Task: estimate the PBEsol result for gold in No. 225.
Answer: density of states N(E) averaged over approximately EF ± 0.2 eV 0.286 states/eV per atom, average Fermi velocity 13.36 10⁵ m/s, G_Hill 25.43 GPa, modulus of elasticity (Hill average) 72.73 GPa, stiffness matrix element C11 191.9 GPa and stiffness matrix element C12 163.6 GPa
Experimentally, Au (Fm-3m) has a shear modulus of 27 GPa (fcc), a Young's modulus of 78 GPa (isotropic), a C11 of 192.5 GPa (fcc, single crystal, 300 K) and a C12 of 157 GPa (fcc).

Q: What does r2SCAN give for KWN2F in No. 123?
A: The density of states N(E) averaged over approximately EF ± 0.2 eV is 0.289 states/eV per atom.

Task: estimate the PBE result for Ir2Pt2AlAs in No. 99.
Answer: density of states N(E) averaged over approximately EF ± 0.2 eV 0.688 states/eV per atom

Q: What does AM05 give for MnFeBi in No. 189?
A: The density of states N(E) averaged over approximately EF ± 0.2 eV is 0.974 states/eV per atom, the electron spin polarization in an energy window around EF is -53.80 % and the largest atomic spin magnetic moment is 3.570 Bohr magnetons.

Q: What does r2SCAN+rVV10 give for AuO2F6 in No. 2 (4 GPa) (remark: doubtful: the average over energy may be far from the value at the Fermi level itself, and can even change the other way)?
A: The density of states N(E) averaged over approximately EF ± 0.2 eV is 0.703 states/eV per atom.

Q: What does WC give for HfWCSi in No. 160 (+1% [1-100] uniaxial strain)?
A: The density of states N(E) averaged over approximately EF ± 0.2 eV is 0.367 states/eV per atom and the average Fermi velocity is 3.865 10⁵ m/s.

Task: estimate the PBEsol result for Ti2GaAl in No. 65 (+1.5% (100) biaxial strain).
Answer: density of states N(E) averaged over approximately EF ± 0.2 eV 0.842 states/eV per atom, average Fermi velocity 3.228 10⁵ m/s, energy relative to the unstrained structure 4.345 meV atom⁻¹ and average in-plane normal stress (+ tensile, − compressive) 3.414 GPa

Task: estimate the rev-vdW-DF2 result for NbSn2S6 in No. 164.
Answer: density of states N(E) averaged over approximately EF ± 0.2 eV 0.275 states/eV per atom